Simulation summary

| Compound | Space group | Method | net magnetization [Bohr magnetons per atom] |
|---|---|---|---|
| Sn2Sb3 | R-3m | r²SCAN+rVV10 | 0.00 |